First-principles data

Within vdW-DF-C09, La2YNi9 (space group R-3m) (+1.12% shear strain between [0001] and [1-100]) is found to have a density of states within about 0.4 eV of the Fermi level of 1.000 states/eV per atom.

Lu2Co3NiSi4 (space group C222) was studied in HSE06 hybrid DFT, where its density of states within about 0.4 eV of the Fermi level equals 0.373 states/eV per atom.

Sr3CoZnO6 (space group R-3c, rhombohedral) (spins alternating (0001) planes) was studied in DFT (PBEsol), where its density of states within about 0.4 eV of the Fermi level equals 0.399 states/eV per atom, its largest spin moment on one atom equals 0.664 μB and its energy relative to the ferromagnetic start equals 55.41 meV per Co atom.

Within DFT (PBEsol), WNbSi4C6 (space group P3m1) is found to have a density of states within about 0.4 eV of the Fermi level of 0.331 states/eV per atom.

V2Sn3Se10 (space group P-3m1, trigonal) (at 8 GPa) was studied in PBEsol+SOC, where its density of states within about 0.4 eV of the Fermi level equals 0.398 states/eV per atom, its largest spin moment on one atom equals 1.302 μB and its largest orbital moment on one atom, in size equals 0.024 μB.

HfTi4N (space group C2/c, monoclinic) (+3.6% biaxial strain in the (010) plane, other dimensions held) was studied in DFT (PBEsol), where its density of states within about 0.4 eV of the Fermi level equals 1.021 states/eV per atom, its energy relative to the unstrained cell equals 35.53 meV/atom and its mean in-plane stress, positive in tension equals 9.720 GPa.

Within DFT (PBEsol), Mn7Pd9 (space group I4/mmm, tetragonal) (+2.4% biaxial strain in the (110) plane, other dimensions held) (remark: not the ground state) is found to have a density of states within about 0.4 eV of the Fermi level of 0.467 states/eV per atom, a spin polarisation near the Fermi level of -23.17 %, a largest spin moment on one atom of 3.958 μB, an energy relative to the unstrained cell of 16.87 meV/atom and a mean in-plane stress, positive in tension of 7.571 GPa.

CrWB8 (space group Pmn21) (at 8 GPa) was studied in vdW-DF-cx, where its density of states within about 0.4 eV of the Fermi level equals 0.114 states/eV per atom.

Within DFT (PBEsol), TaNb2Ru8Co (space group Cm, monoclinic) (-1.5% biaxial strain in the (001) plane) is found to have a density of states within about 0.4 eV of the Fermi level of 1.093 states/eV per atom, an energy relative to the unstrained cell of 12.74 meV/atom and a mean in-plane stress, positive in tension of -9.763 GPa.

TiSn2PtTe8 (space group Cm) was studied in rev-vdW-DF2, where its density of states within about 0.4 eV of the Fermi level equals 0.506 states/eV per atom.

Within DFT (PBEsol), Co2ZnGa (space group I4/mmm, tetragonal) is found to have a density of states within about 0.4 eV of the Fermi level of 1.020 states/eV per atom, a shear modulus (Hill average) of 40.55 GPa, a Young's modulus (Hill average) of 112.3 GPa, a highest zone-centre vibration of the computed cell of 263.8 cm⁻¹, a largest spin moment on one atom of 1.261 μB and a Poisson's ratio (Hill average) of 0.385.

Sn5Se6 (space group R-3m) was studied in r2SCAN+rVV10, where its density of states within about 0.4 eV of the Fermi level equals 0.391 states/eV per atom.

Sc4NiPt3Cu4Sn4 (space group P-43m, cubic) (+2% biaxial strain in the (001) plane) was studied in DFT (PBEsol), where its density of states within about 0.4 eV of the Fermi level equals 0.356 states/eV per atom and its mean in-plane stress, positive in tension equals 0.728 GPa.

Ni10HgAu (space group C2/m) (+2.25% shear strain between [010] and [100]) was studied in HSE12s (remark: doubtful: the cells may be in different spin or electronic states, so their differences needn't come from the stated change), where its density of states within about 0.4 eV of the Fermi level equals 0.214 states/eV per atom, its spin polarisation near the Fermi level equals 1.05 % and its largest spin moment on one atom equals 0.953 μB.

Within r2SCAN meta-GGA, Pt2Al (space group Pmma, orthorhombic) (+1.5% biaxial strain in the (001) plane) is found to have a density of states within about 0.4 eV of the Fermi level of 0.250 states/eV per atom, an energy relative to the unstrained cell of 7.626 meV/atom and a mean in-plane stress, positive in tension of 5.394 GPa.

Within DFT-LDA, HfCr6P4 (space group P-6m2, hexagonal) is found to have a density of states within about 0.4 eV of the Fermi level of 1.095 states/eV per atom.